DFT results

At the ωB97M-V//ωB97X-D3(BJ) level, gaseous Mo(MeCp)(CO)2(NO) (name: dicarbonyl(methylcyclopentadienyl)(nitrosyl)molybdenum) shows a weight of N-centered 2p orbitals in the relaxed anion's excess-electron orbital of 38 %, a weight of O-centered 2p orbitals in the relaxed anion's excess-electron orbital of 29 %, a weight of Mo-centered 4d orbitals in the relaxed anion's excess-electron orbital of 14 %, a weight of C-centered 2p orbitals in the relaxed anion's excess-electron orbital of 14 % and an rms radius of the added electron's orbital at the anion equilibrium geometry of 2.0 Å.

At the ωB97M-V//ωB97X-D3(BJ) level, gaseous ZnMe2(NCMe) (name: (acetonitrile)dimethylzinc) (remark: the ion is at best metastable) shows a weight of N-centered 2p orbitals in the relaxed anion's excess-electron orbital of 37 %, a weight of C-centered 2p orbitals in the relaxed anion's excess-electron orbital of 31 %, a weight of C-centered 2s orbitals in the relaxed anion's excess-electron orbital of 13 %, a weight of H-centered 1s orbitals in the relaxed anion's excess-electron orbital of 6 %, a residual weight of the relaxed anion's extra-electron orbital after projecting out the occupied free-atom shells of 14 % and an rms radius of the added electron's orbital at the anion equilibrium geometry of 1.9 Å.